Calculated properties

aqueous-phase scission of the silicon–oxygen bond in Si(OH)3-OSiF3 (a molecular model for SiO2) by the F⁻ ion, 1 M etchant, 3 more waters treated explicitly, associative channel by ωB97M-V/SMD//B3LYP-D4 (remark: this method missed its lab check) => electronic energy of the pre-reaction complex with respect to the separated reactants -68.7 kJ mol⁻¹, electronic energy of the first transition state (Si-F bond formation) relative to the separated reactants -55.5 kJ mol⁻¹, E_elec rel. to isolated reactants (INT, adduct) -86.8 kJ mol⁻¹, electronic energy of TS2 (Si-O bond cleavage) relative to the separated reactants -60.7 kJ mol⁻¹, electronic energy of the post-reaction complex with respect to the separated reactants -86.3 kJ mol⁻¹
gas-phase ion-pair process e⁻ + Sn(SH)3 → Sn(SH)2⁺ + SH⁻ + e⁻ by PBE0-D3(BJ)//ωB97X-D3(BJ) (remark: not checked against measurements) => thermochemical threshold at 0 K 7.87 eV
wurtzite aluminum nitride, nearest-neighbor Si_Al–O_N pair, ground-state configuration in each charge state by HSE (remark: not checked against measurements) => defect level E(0/-1) − E_v, hydrostatic strain with ΔV/V₀ = -1.5% 5.585 eV, (0/-1) charge transition level above the VBM at -2% biaxial strain in the (001) plane 5.653 eV, defect level E(0/-1) − E_v in the most stable orientation, uniaxially stressed along [100] to -1% strain 5.610 eV
AlH3(NMe3) adsorbed on Ru(0001), with a quarter layer of O in hcp hollows (2×2), coverage 0.99 per nm², intact by r²SCAN+rVV10 (remark: not checked against measurements; at best metastable, as a reacted form is lower in r2SCAN+rVV10) => adsorption energy E_ads (negative = exothermic) -2.25 eV
restructured amorphous Si3N4 surface bearing NH2 and NH following uptake of 0.9 HF per nm², reaction HF(g) → HF(surface, split or whole), periodic surface cell, 1.16 nm² in area by HSE06//r²SCAN+rVV10 (remark: not checked against measurements; a rebuilt layer, which a real surface needn't reach; its edge-sharing tetrahedra may be unusually reactive; one patch of a glass that a learned potential made) => coverage-averaged reaction energy, 0 → this coverage -2.61 eV
wurtzite-phase Ga0.75Sc0.25N in which 2.08% vacancies on the cation sublattice are compensated by 2.08% vacancies on the nitrogen sublattice, fully relaxed, single Ga35Sc12N47 SQS by r²SCAN (remark: the same calculation in r2SCAN+rVV10 missed its lab check) => ε_∞ perpendicular to c 5.69, electronic dielectric constant along [0001] 5.82
cubic zinc selenide in F-43m, cubic, Br replacing Se at the coherent twin interface with (111) twin plane, twinned by rotation, not reflection, net charge +1 by HSE06 on r²SCAN geometries (remark: not checked against measurements) => dopant segregation energy at the site closest to the fault plane, taken from the side of the polar fault with the lower dopant energy, negative values meaning segregation is favored -0.009 eV
aqueous cleavage of the Si-Si bond of SiH2(OH)-SiH2PH2 (a cluster model of phosphorus-doped silicon) by OH⁻, 1 M etchant, 3 more waters treated explicitly, associative channel by ωB97M-V/SMD//B3LYP-D4 (remark: this method missed its lab check) => Gibbs free energy of the reactant complex relative to the separated reactants at 25 °C -13.6 kJ mol⁻¹, ΔG(separated reactants → TS1) for Si-O formation with 2 H transfers at 25 °C 38.7 kJ mol⁻¹, ΔG(INT1, adduct) at 25 °C relative to separated reactants 13.9 kJ mol⁻¹, ΔG(IM2) relative to isolated reactants (bond cleaved, new group on central atom, T = 25 °C) -15.0 kJ mol⁻¹, G(TS3, H transfer) − G(isolated reactants) at 25 °C -4.8 kJ mol⁻¹, G_rel of the product complex (25 °C, reference: infinitely separated reactants) -106.9 kJ mol⁻¹
gas-phase reaction SbCl2(hmds) → SbCl2 + hmds, hmds: bis(trimethylsilyl)amido by a collision-limit estimate on PBE0-D3(BJ) (remark: not checked against measurements) => log10 of the upper limit to the high-pressure-limit rate constant (s⁻¹) at 200 °C -11.8, log10 of the upper limit to the high-pressure-limit rate constant (s⁻¹) at 300 °C -6.1, log10 of the upper limit to the high-pressure-limit rate constant (s⁻¹) at 400 °C -2.1
4H-silicon carbide in P63mc, hexagonal, Co_C, at the 2a Wyckoff position with 4 Si nearest neighbours, average distance 1.89 Å by r²SCAN with HSE06 band edges (remark: a charge may not be stable; this method missed its lab check on levels) => zero-phonon transition energy for hole capture by the q = 0 defect 2.37 eV, relaxation energy for hole capture in charge state 0 0.63 eV, average phonon energy ⟨ħω⟩ for hole trapping at a defect of charge 0 55 meV, lower-bound Huang-Rhys factor for capture of a hole by the defect with charge 0 11.4, classical barrier ΔE_b for non-radiative hole capture in the 0 charge state 1.21 eV, full width at half maximum of the emission band at 300 K for hole capture at charge 0 0.49 eV
bare Mo(110), C atom (in C6H5CoO; bonded to O and Co, and to 3 Mo of the surface) of the adsorbed product of the step CoCp(CO)2 → Co(C5H5)(CO)* + CO*, coverage 0.89 per nm² by PBEsol ΔSCF on r²SCAN+rVV10 geometries (remark: not checked against measurements; the product may have lower forms) => C 1s CLS (ref. C bonded to O and Co in gaseous Co(C5H5)(CO)2, work function of the adsorbate-free surface added) -3.44 eV
orthorhombic scandium monosilicide in Cmcm, orthorhombic, Si_i by RPBE (remark: the same calculation in r2SCAN missed its lab check on diffusion in compounds) => energy barrier for migration in the a direction, E_m 1.41 eV, activation energy for diffusion along a (formation + migration), stoichiometric crystal at 300 °C 4.46 eV, migration energy along the c axis 1.27 eV, defect formation energy plus migration barrier along the c axis, stoichiometric crystal at 300 °C 4.31 eV
Pca2₁ ZrO2 with 9.38% Ti on the cation sites, zero stress, single Zr29Ti3O64 SQS, single domain, axis 1 ∥ long axis, axis 3 ∥ P (fluorite reference) by GGA-PBEsol (remark: not checked against measurements) => stress-form piezoelectric constant (e33) -2.61 C/m², stress-form piezoelectric constant (e31) -3.68 C/m², stress-form piezoelectric constant (e32) -2.97 C/m², stress-form piezoelectric constant (e15) -0.54 C/m², stress-form piezoelectric constant (e24) 0.63 C/m²
amorphous In-Ga-O with In:Ga = 3:1, O atom (neighbours In at 2.08 Å (which has 4 O), In at 2.09 Å (5 O), In at 2.63 Å (6 O); 3.28 Å from the defect) at an O vacancy (charge 0; the missing O was bonded to 3 In and 1 Ga; nearest metals In at 1.9 Å, In at 2.2 Å, In at 2.5 Å, Ga at 3.1 Å and Ga at 3.5 Å) by HSE06 ΔSCF on r²SCAN geometries (remark: not checked against measurements; a learned potential made the glass; it may ionize in a larger cell; includes a lasting rearrangement of the glass) => O 1s core-level binding energy shift relative to the O average in the defect-free film -1.61 eV
bare, unpassivated (110) RuAl, C atom (bonded to 3 H and N; one of 6 alike) of intact adsorbed Sn(NMe2)4, surface coverage 1.00 nm⁻² by r²SCAN+rVV10 (remark: partly dissociated, with a bond stretched by over 18%; at best metastable, as a reacted form is lower) => minimum C–H bond length 1.10 Å, longest C–H bond length 1.11 Å, bond distance R(C–N) 1.44 Å, Δz above the uppermost heavy atom of the adsorbate-free surface 3.3 Å
tetragonal (P42/nmc) HfO2 with Mg on 3.12% of the cation sites and compensating vacancies on 1.56% of the O sites, clamped to the polar phase's (001) plane at +1% biaxial strain, in its own lowest orientation, one quasi-random Hf31MgO63 cell by LDA (remark: not checked against measurements; the tetragonal cell is distorted, and is tetragonal only on average) => average ion-clamped dielectric constant ε_∞ 5.05